First-principles data

[r²SCAN on r²SCAN+rVV10 geometries] (-111)-oriented monoclinic ZrO2 after surface hydroxylation (4.5 × 10¹⁴ OH/cm² in bridging sites), surface O atom (bonded to Zr, and to Ta of the adsorbate; 0.1 Å below the adsorbate-free surface's top heavy atom) beside intact adsorbed TaCl5, coverage 0.75 per nm² (remark: a bond of the surface opens): Q_Bader of O (ground state) = -1.17 e, final-state Bader charge of O, including the core-hole charge = -0.75 e
[r²SCAN on r²SCAN+rVV10 geometries] amorphous SiO2 with 4.1 OH groups/nm², O atom (in BHO; bonded to H and B; accepting an H bond from O, donating an H bond to O) of the adsorbed product of the step O-H* + O-B(OH)2* → (O)2B(OH)* + H2O (earlier: BCl3 binds at O-H and loses Cl as HCl, then H2O replaces the grafted group's Cl with OH, releasing HCl (twice)), coverage 0.69 per nm² (remark: one small patch, and a learned potential made the glass; the surface is metastable, as it has a lower form; the product may have lower forms): Q_Bader of O (ground state) = -1.47 e, final-state Bader charge of O, including the core-hole charge = -1.02 e, ΔN_Bader of the adsorbate (core-hole state minus ground state, overestimates charge transfer) = 0.22
[r²SCAN on r²SCAN+rVV10 geometries] amorphous HfO2 with 6.7 F atoms/nm², O atom (bonded to N, and to Hf of the surface) of intact adsorbed N2O, coverage 0.84 per nm² (remark: one small patch, and a learned potential made the glass; the surface is metastable, as it has a lower form): Q_Bader of O (ground state) = -0.41 e, final-state Bader charge of O, including the core-hole charge = -0.25 e, ΔN_Bader of the adsorbate (core-hole state minus ground state, overestimates charge transfer) = 0.12